- MgIn (space group C2/m): r²SCAN DOS at the Fermi level 0.37 per eV per atom